Simulation summary

At the r2SCAN+U+rVV10 level, monoclinic Cl₃InTi in C2/c shows a formation energy of -1.49 eV/atom.